PBEsol predicts that TiV2NbO8 [Cmmm] (-1.5% biaxial strain in the (001) plane) has a DOS within ~0.4 eV of E_F of 0.459 states/eV per atom, a spin polarization near the Fermi level of 87.62 %, a maximum site-projected spin moment of 1.297 μB, a strain energy E_s of 6.175 meV per atom and an average in-plane normal stress (+ tensile, − compressive) of -6.126 GPa.

PBE predicts that Nb2AsP [Imm2] (+2% uniaxial strain along [001]) has a DOS within ~0.4 eV of E_F of 0.302 states/eV per atom, a strain energy E_s of 3.522 meV per atom and a uniaxial stress (tension positive) of 3.444 GPa.

r2SCAN predicts that W2GeSi3 [C2/m] (+1.5% uniaxial strain along [100]) has a DOS within ~0.4 eV of E_F of 0.132 states/eV per atom.

WC gives Hf2TaNbC4 [Imma] (Imma order with 46% unlike pairs) a DOS within ~0.4 eV of E_F of 0.282 states/eV per atom.

optB86b-vdW predicts that GeSi9C2 [P3m1] (+1.5% biaxial strain in the (0001) plane) has a DOS within ~0.4 eV of E_F of 0.080 states/eV per atom.

LAK predicts that cubic SrVO3 [Pm-3m] (spins ferromagnetic) has a DOS within ~0.4 eV of E_F of 0.311 states/eV per atom and a spin polarization near the Fermi level of 97.01 %.

PBEsol gives FePt2Ni [Cmmm] a DOS within ~0.4 eV of E_F of 1.180 states/eV per atom and a maximum site-projected spin moment of 2.946 μB.

PBEsol predicts that Ti2C [Fd-3m] (-1.5% biaxial strain in the (001) plane) has a DOS within ~0.4 eV of E_F of 0.544 states/eV per atom.

LDA predicts that HfZrTa2Se8 [P2/m] (+4.5% biaxial strain in the (001) plane) has a DOS within ~0.4 eV of E_F of 0.529 states/eV per atom.

rev-vdW-DF2 gives Ba2Ni5Ge4 [C2/m] (+1.6% biaxial strain in the (010) plane, other dimensions held) a DOS within ~0.4 eV of E_F of 0.603 states/eV per atom.

PBE predicts that NbSi5C3Ge3 [P3m1] has a DOS within ~0.4 eV of E_F of 0.290 states/eV per atom.

PBE gives TiN [P63/mmc] a DOS within ~0.4 eV of E_F of 0.451 states/eV per atom.